First-principles data

A surface N atom (bonded to 2 Si, and to C of the adsorbate; 0.4 Å below the adsorbate-free surface's top heavy atom) beside intact adsorbed CO on bare (0001) face of beta-Si$_{3}$N$_{4}$ (adsorbate coverage of 0.67 per nm²) was studied in r²SCAN ΔSCF on r²SCAN+rVV10 geometries (remark: its lab check passed, but had no case like this; the surface is metastable, as it has a lower form; less sure, as electrons probably drifted into a level that the hole pulls down), where its N 1s BE (vs. E$_{vac}$ of the adsorbate-free surface, one-point calibration to experiment) equals 404.36 eV, its N 1s chemical shift referenced to the substrate's own N 1s line equals 1.73 eV and its final-state component of the N 1s CLS (referenced to the substrate line) equals 0.26 eV.
An N atom (in C9H24HfN3; bonded to 2 C and Hf; one of 2 alike) of the adsorbed product of the step O-H* + Hf(NEtMe)4 → O-Hf(NEtMe)3* + HNEtMe on OH-terminated m-HfO$_{2}$(001) (7.6 bridging OH nm⁻²) (adsorbate coverage of 0.95 per nm²) was studied in HSE06 ΔSCF on r²SCAN+rVV10 geometries (remark: its lab check passed, but had no case like this; the product may have lower forms), where its N 1s BE (vs. E$_{vac}$ of the adsorbate-free surface, one-point calibration to experiment) equals 402.37 eV.
An N atom (in C6H18HfN3; bonded to 2 C and Hf, and to Al of the surface) of the adsorbed product of the step Hf(NMe2)4 → Hf(NMe2)3* + NMe2* on bare Al(111) surface (adsorbate coverage of 0.91 per nm²) was studied in PBEsol ΔSCF on r²SCAN+rVV10 geometries (remark: its lab check passed, but had no case like this; the product may have lower forms), where its N 1s binding energy (referenced to the Fermi level, calibrated to one measured line) equals 399.18 eV.
An added N atom (bonded to 1 H at 1.02 Å and 3 Zn at 1.94 to 2.03 Å; 2.0 Å into the amorphous InGaZn4O7 from the interface) at N on O's site with added H (charge 0; 1.7 Å into the amorphous InGaZn4O7 from the interface) in a stack of amorphous Al2O3 on amorphous InGaZn4O7 was studied in PBEsol ΔSCF on HSE06 geometries (remark: atoms' shifts narrowly missed their lab check; one small model of the interface; a lower structure may be missing), where its N 1s binding energy relative to the valence band maximum of amorphous InGaZn$_{4}$O$_{7}$, calibrated to one measured peak equals 396.09 eV.
An N atom (in C6H18HfMgN3O; bonded to 2 C, Hf and Mg) of the adsorbed product of the step Mg-O-H* + Hf(NMe2)4 → Mg-O-Hf(NMe2)3* + HNMe2 (earlier: MgCp2 binds at O-H and loses Cp as CpH, then H2O replaces the grafted group's Cp with OH, releasing CpH) on low-cristobalite SiO$_{2}$ (101) facet terminated by single silanols at 4.9/nm² (adsorbate coverage of 0.61 per nm²) was studied in r²SCAN ΔSCF on r²SCAN+rVV10 geometries (remark: its lab check passed, but had no case like this; the product may have lower forms), where its N 1s BE (vs. E$_{vac}$ of the adsorbate-free surface, one-point calibration to experiment) equals 403.93 eV.
Within PBEsol ΔSCF on r²SCAN+rVV10 geometries, an N atom (bonded to 3 C, and to Ru of the surface) of intact adsorbed NMe3 on clean RuAl(110) surface (adsorbate coverage of 1.00 per nm²) (remark: its lab check passed, but had no case like this) is found to have a N 1s binding energy (referenced to the Fermi level, calibrated to one measured line) of 400.29 eV.
Within r²SCAN ΔSCF on r²SCAN+rVV10 geometries, an N atom (bonded to 2 C and Al, and to Al of the surface; one of 2 alike) of intact adsorbed Al(NMe2)3 on clean NiAl(110) surface (adsorbate coverage of 1.08 per nm²) (remark: its lab check passed, but had no case like this) is found to have a N 1s binding energy (referenced to the Fermi level, calibrated to one measured line) of 398.49 eV.
Within PBEsol ΔSCF on r²SCAN+rVV10 geometries, an N atom (in C9H24HfN3; bonded to 2 C and Hf; one of 3 alike) of the adsorbed product of the step N-H* + Hf(NEtMe)4 → N-Hf(NEtMe)3* + HNEtMe on silicon (100) surface (2×1) whose dimers each carry one hydrogen atom and one NH$_{2}$ group, with all the groups on the same side of the row (adsorbate coverage of 0.85 per nm²) (remark: its lab check passed, but had no case like this; the product may have lower forms) is found to have a N 1s BE (vs. E$_{vac}$ of the adsorbate-free surface, one-point calibration to experiment) of 401.62 eV.
Within RPBE ΔSCF on r²SCAN+rVV10 geometries, an N atom (bonded to 3 Si of the surface) of adsorbed atomic N on adsorbate-free (111) surface of CoSi$_{2}$ with Si/Co/Si as its top three atomic layers (adsorbate coverage of 0.91 per nm²) (remark: its lab check passed, but had no case like this; a bond of the surface opens) is found to have a N 1s binding energy (referenced to the Fermi level, calibrated to one measured line) of 396.59 eV.
Within r²SCAN ΔSCF on r²SCAN+rVV10 geometries, an N atom (in N2; bonded to N) of reacted N2O (split into N2 (on Ir) and O (on Ir)) on bare Ir(111) surface (adsorbate coverage of 0.98 per nm²) (remark: other products may be lower) is found to have a N 1s binding energy (referenced to the Fermi level, calibrated to one measured line) of 398.95 eV.
Within r²SCAN ΔSCF on r²SCAN+rVV10 geometries, an N atom (bonded to 2 H, and to 2 Mo of the surface) of intact adsorbed NH2 on Mo(110), with half a layer of O in threefold hollows (2×1) (coverage 0.89 per nm²) is found to have a N 1s binding energy (referenced to the Fermi level, calibrated to one measured line) of 398.02 eV.
Within r²SCAN ΔSCF on r²SCAN+rVV10 geometries, an N atom (in C4H13N2Si; bonded to 2 C and Si, and to Al of the surface) of reacted SiH(NMe2)3 (split into C4H13N2Si (on Al and N) and C2H6N (on Al)) on bare AlN(10-10) (coverage 1.08 per nm²) (remark: its lab check passed, but had no case like this; other products may be lower) is found to have a N 1s BE (vs. E$_{vac}$ of the adsorbate-free surface, one-point calibration to experiment) of 404.34 eV, a N 1s chemical shift referenced to the substrate's own N 1s line of 3.24 eV, a N 1s core-level shift excluding final-state screening, relative to the same line of the substrate of 2.63 eV and a final-state component of the N 1s CLS (referenced to the substrate line) of 0.61 eV.
Within PBEsol ΔSCF on r²SCAN+rVV10 geometries, an N atom (bonded to 2 C) of gaseous N,N'-di-tert-butylacetamidine (HtBu-amd) (gas phase, single molecule) is found to have a N 1s CEBE (vs. vacuum, calibrated to one measured line) of 402.72 eV and a shift in N 1s core ionisation energy relative to nitrogen attached to 3 H in NH$_{3}$ gas of -2.80 eV.
Within HSE06 ΔSCF on r²SCAN+rVV10 geometries, an N atom (in C12H31N4W; bonded to C and W; one of 2 alike) of reacted W(NtBu)2(NMe2)2 (turned into C12H31N4W (with H from the slab, on O)) on amorphous Al$_{2}$O$_{3}$ with 7.2 OH groups/nm² (adsorbate coverage of 0.45 per nm²) (remark: its lab check passed, but had no case like this; one small patch, and a learned potential made the glass; the surface is metastable, as it has a lower form; other products may be lower) is found to have a N 1s BE (vs. E$_{vac}$ of the adsorbate-free surface, one-point calibration to experiment) of 402.72 eV.
An N atom (bonded to 2 C and Ti, and to Ga of the surface) of intact adsorbed Ti(NMe2)4 on bare a-InGaZnO$_{4}$ (adsorbate coverage of 0.86 per nm²) was studied in HSE06 ΔSCF on r²SCAN+rVV10 geometries (remark: its lab check passed, but had no case like this; one small patch, and a learned potential made the glass; at best metastable, as a reacted form is lower), where its N 1s BE (vs. E$_{vac}$ of the adsorbate-free surface, one-point calibration to experiment) equals 404.17 eV.
Within PBEsol ΔSCF on r²SCAN+rVV10 geometries, an N atom (bonded to 2 C and Hf, and to Ru of the surface; one of 3 alike) of intact adsorbed Hf(NMe2)4 on bare Ru(0001) surface (adsorbate coverage of 0.99 per nm²) (remark: its lab check passed, but had no case like this) is found to have a N 1s binding energy (referenced to the Fermi level, calibrated to one measured line) of 398.82 eV.
Within PBEsol ΔSCF on r²SCAN+rVV10 geometries, an N atom (bonded to 2 C and Ta; one of 3 alike) of gaseous (tert-butylimido)tris(diethylamido)tantalum (Ta(NtBu)(NEt2)3) (gas phase, single molecule) (remark: its lab check passed, but lacked some of these elements) is found to have a N 1s CEBE (vs. vacuum, calibrated to one measured line) of 402.98 eV and a shift in N 1s core ionisation energy relative to nitrogen attached to 3 H in NH$_{3}$ gas of -2.54 eV.
Within RPBE ΔSCF on r²SCAN+rVV10 geometries, an N atom (in H7NSi3; bonded to 3 Si, and to Si of the surface) of reacted trisilylamine (split into H7NSi3 (on Ni and Si), H (on Si) and H (on Ni)) on bare NiSi(010), in the setting Pnma, whose b is the shortest axis (coverage 0.89 per nm²) (remark: its lab check passed, but had no case like this; the thin slab distorts; the surface is metastable, as it has a lower form; other products may be lower) is found to have a N 1s binding energy (referenced to the Fermi level, calibrated to one measured line) of 398.37 eV.
An N atom (bonded to H and 2 Si) of intact adsorbed SiMe3(NHSiMe3) on clean (001)-oriented C54 TiSi$_{2}$ surface (adsorbate coverage of 0.64 per nm²) was studied in PBEsol ΔSCF on r²SCAN+rVV10 geometries (remark: its lab check passed, but had no case like this; the thin slab distorts; the surface is metastable, as it has a lower form; a bond of the surface opens; the hole is probably overscreened in this small cell), where its N 1s binding energy (referenced to the Fermi level, calibrated to one measured line) equals 398.78 eV.
Within r²SCAN ΔSCF on r²SCAN+rVV10 geometries, the bare (001) face of beta-Mo$_{2}$N (remark: its lab check passed, but had no case like this) is found to have an E$_{B}$(N 1s) in the bulk (interior line, E$_{F}$ = 0, calibrated to one experimental peak) of 398.02 eV.